DFT results

Crystal, System, Theory, Remark, Result
SiH4 on monoclinic HfO2(001) after fluorination to 7.6 bridging F per square nanometre, "not dissociated, surface concentration 0.95E14 cm-2", ωB97M-V//r2SCAN+rVV10, "not checked against measurements; one of several forms of this termination; the surface is metastable, as it has a lower form", E_ads (negative for stable adsorption) -0.47 eV
adsorbed CH4 on a bare α-MoO3 (010) surface, "not dissociated, surface concentration 0.77E14 cm-2", r2SCAN+rVV10, -, E_ads (negative for stable adsorption) -0.12 eV
SiH(NMe2)3 adsorbed on amorphous Al2O3 with 7.2 F per nm², "not dissociated, surface concentration 0.90E14 cm-2", r2SCAN+rVV10, "not checked against measurements; one small patch, and a learned potential made the glass; the surface is metastable, as it has a lower form", E_ads (negative for stable adsorption) -1.90 eV
H2O2 adsorbed on a free monolayer of MoS2, "coverage 0.72 per nm², intact", RPBE-D3//r2SCAN+rVV10, not checked against measurements, E_ads (negative for stable adsorption) -0.20 eV
"SiH3F surface species on an MoSi2(112) slab (tetragonal, Si-terminated)", -, optB88-vdW//rev-vdW-DF2, the same calculation in rev-vdW-DF2 missed its lab check, "adsorption energy (negative values indicate binding) -0.33 eV; ΔEf (vs. HF(g), SiH4(g), H2(g)) -1.49 eV"
Al(C2H5)3 on the Al/Ni-terminated (110) surface of NiAl at an initial Cl coverage of 6.4 atoms nm⁻², slab cell with a surface area of 0.94 nm², r2SCAN+rVV10//rev-vdW-DF2, "the same calculation in rev-vdW-DF2 missed its lab check on clean surfaces; the layer rearranges into a higher form than its reference, and a lower one may exist; it may split as it lands; the search may have missed a lower arrangement of the layer", adsorption energy (negative values indicate binding) -0.86 eV
HfCp(NMe2)3 adsorbed on bare β-Ga2O3(010), "not dissociated, surface concentration 0.73E14 cm-2", RPBE-D3//r2SCAN+rVV10, "not checked against measurements; partly dissociated, with a bond stretched by over 18%; the surface is metastable, as it has a lower form; a bond of the surface opens", E_ads (negative for stable adsorption) -3.11 eV
"N2H4 adsorbed on Si(100)-(2×1), with one H on each dimer atom", "coverage 0.85 per nm², intact", ωB97M-V//r2SCAN+rVV10, not checked against measurements, E_ads (negative for stable adsorption) -0.34 eV
adsorbed HCl on bare Ru(0001), "not dissociated, surface concentration 0.99E14 cm-2", RPBE, "the same calculation in r2SCAN+rVV10 missed its lab check; at best metastable, as a reacted form is lower in r2SCAN+rVV10", E_ads (negative for stable adsorption) -0.03 eV
adsorbed AlH2(N(CH3)2) on RuAl(100) with Al termination, -, RPBE//rev-vdW-DF2, the same calculation in rev-vdW-DF2 missed its lab check, "adsorption energy (negative values indicate binding) -1.81 eV; E_form using solid Al and CH4, NH3 and H2 gases as references 0.95 eV"
"OH adsorbed on bare cubic TaN(100), distorted", "coverage 0.65 per nm², intact", r2SCAN+rVV10, "this method missed its lab check; the thin slab distorts; the surface is metastable, as it has a lower form", E_ads (negative for stable adsorption) -4.63 eV
"BuPO3H2 adsorbed on 4H-SiC(0001), with one OH on each top Si atom", "not dissociated, surface concentration 0.56E14 cm-2", RPBE-D3//r2SCAN+rVV10, not checked against measurements; an idealized termination, E_ads (negative for stable adsorption) -0.87 eV
EtCpH adsorbed on α-cristobalite SiO2(101) with 4.9 single silanols per nm², "not dissociated, surface concentration 0.61E14 cm-2", rev-vdW-DF2//r2SCAN+rVV10, the same calculation in r2SCAN+rVV10 missed its lab check, E_ads (negative for stable adsorption) -0.66 eV
SiMe3F adsorbed on bare anatase TiO2(101), "not dissociated, surface concentration 0.86E14 cm-2", HSE06-D3//r2SCAN+rVV10, "not checked against measurements; at best metastable, as a reacted form is lower in r2SCAN+rVV10", E_ads (negative for stable adsorption) -1.00 eV
RhI3(ads) on Rh(111), -, optB88-vdW//rev-vdW-DF2, the same calculation in rev-vdW-DF2 missed its lab check, "adsorption energy (negative values indicate binding) -6.37 eV; energy of formation from Rh(s), HI(g) and H2(g) -5.48 eV"
"H2S on Cl- and NH-terminated β-Si3N4(0001) (6.0 and 6.0 per nm², respectively)", "not dissociated, surface concentration 0.67E14 cm-2", RPA+rSE@PBEsol//r2SCAN+rVV10, not checked against measurements, E_ads (negative for stable adsorption) -0.15 eV